Calculated properties

optB88-vdW//rev-vdW-DF2 predicts that the reaction Rh(Me-amd)(CO)2* + H* → Rh(CO)2* + HMe-amd* on Rh(111) precovered with 10.2 H per nm² (1.57 nm² cell, HMe-amd: N,N'-dimethylacetamidine, Me-amd: N,N'-dimethylacetamidinate) (remark: the same calculation in rev-vdW-DF2 missed its lab check on clean surfaces' barriers; a ligand is bound by another atom than usual; the barrier may be far too high, as the path may not begin at the reactant's lowest pose; DFT didn't follow the whole path) has an E_a relative to separately adsorbed reactants of 0.94 eV.

rev-vdW-DF2 predicts that the reaction Ru(chd)(CO)3* + O* → Ru(chd)(CO)2* + CO2* on Ru(10-15) precovered with 5.9 O per nm² (1.69 nm² cell, chd: 1,3-cyclohexadiene) (remark: this method missed its lab check on clean surfaces' barriers; a ligand is bound by another atom than usual; the layer rearranges into a higher form than its reference, and a lower one may exist; an adsorbed state may be short-lived; the barrier may be far too high, as the path may not begin at the reactant's lowest pose; the search may have missed a lower arrangement of the layer) has an E_a relative to separately adsorbed reactants of 1.52 eV.

optB88-vdW//rev-vdW-DF2 predicts that SiH4* + F* → SiH3* + HF* on Ir(211) (12.8 F/nm² precoverage) (slab area 1.09 × 10⁻¹⁴ cm² per cell) (remark: the same calculation in rev-vdW-DF2 missed its lab check on clean surfaces' barriers; the layer rearranges into a higher form than its reference, and a lower one may exist; a pose with a barely broken bond is lower; an adsorbed state may be short-lived; it may split as it lands) has an E_a relative to separately adsorbed reactants of 0.73 eV.

optB88-vdW//rev-vdW-DF2 gives Al(C2H5)3Cl* + ZrCl3* → Al(C2H5)2Cl* + Zr(C2H5)Cl3* on the Al-terminated (110) surface of D0₂₃ ZrAl3 (remark: the same calculation in rev-vdW-DF2 missed its lab check; the saddle is only one stage's, and another may be higher; DFT didn't follow the whole path) an E_a relative to separately adsorbed reactants of 0.27 eV.